Bi2CaZn(101) surface (P4/nmm, #129) by r2SCAN meta-GGA => surface formation energy 0.39 J/m^2
AuIn3O6 (C2/m, #12), bands: hse06, direction: fastest, kelvin: 300, field: 300, length: 50 by ensemble Monte Carlo (on r²SCAN's valleys corrected by HSE06) => peak electron drift velocity 2.24 10⁷ cm/s, electric field to reach 90% of the maximum electron drift velocity 160 kV/cm, mean electron velocity over the first 50 nm of travel (E = 300 kV/cm) 2.39 10⁷ cm/s, Monte Carlo electron mobility along the field 340 cm2/V·s
fluorite-type ytterbium(II) fluoride, temperature: 300, mass of: Yb, mass: 152.0 by Boltzmann equation in r²SCAN, with Yb's mass set to 152 => mean fractional linewidth ⟨Γ/ω⟩ at room temperature from the phonon BTE (r2SCAN, one element assigned a different mass) 4.86 %, coherence fraction κC/(κP + κC) at room temperature from r2SCAN BTE calculations with one element's mass modified 5.50 %, r2SCAN BTE 4ph share of heat-carrying phonon scattering at room temperature with mass substitution on one element 8.3 %, mean free path above which phonons carry half of the heat at room temperature (Boltzmann transport equation, r²SCAN, altered mass for one element) 11.7 nm
Ba2Fe2LiN3 (C2/c, #15) by r2SCAN meta-GGA => bulk modulus B 69 GPa
BaMnO6Te (P-31c, #163), temperature: 300 by Boltzmann equation in r²SCAN => mean fractional phonon linewidth at room temperature from r²SCAN Boltzmann transport calculations 0.91 %, coherence fraction κC/(κP + κC) at room temperature from r2SCAN BTE calculations 3.32 %
Na4Ni5O10 (P-1) by r²SCAN+U => bulk modulus B 122 GPa
Fe4GeRh (P4/mmm, #123), j: 1.1, double counting: fixed, bands: r2scan, kelvin: 600 by r²SCAN+DMFT at 600 K with J = 1.1 eV and a fixed double counting, paramagnetic, with an assumed rate for phonons => ρ (paramagnetic, DMFT, T = 600 K) 141 uOhm cm, paramagnetic-state thermoelectric power at 600 K from dynamical mean-field theory 6 uV/K
CaV2O5 (Pmmn) by HSE06 hybrid DFT (remark: without scattering by spins) => κph(300 K) along a from HSE06 Boltzmann transport calculations 7.01 W m-1 K-1, κL along b at room temperature (BTE, HSE06) 5.86 W m-1 K-1, HSE06 lattice thermal conductivity κ_lat in the c direction at room temperature from the phonon Boltzmann equation 3.61 W m-1 K-1, mean phonon thermal conductivity κph at room temperature for isotopically pure material (Boltzmann transport, HSE06) 5.52 W m-1 K-1, lattice thermal conductivity along the most conductive direction at room temperature from the Boltzmann transport equation with HSE06 7.01 W m-1 K-1
HgMg2Te3 (Cc, #9) by an optimally tuned hybrid (PBE-based, with a spin-orbit correction) => calculated direct–fundamental bandgap difference (optimally tuned hybrid functional) 0.00 eV
Sr2P2S6 (P21/c) by TASK => calculated Eg^dir − Eg (TASK) 0.00 eV
AuAsO4 (C2/c) by HSE06 hybrid DFT => calculated direct band gap 3.77 eV
Y2Au2In (P4/mbm) by r2SCAN meta-GGA => E_f -0.91 eV per atom